Calculations on Ag₂Cu₄AsPS₈ [No. 6] with HSE yield a volume of 19 Å³ per atom.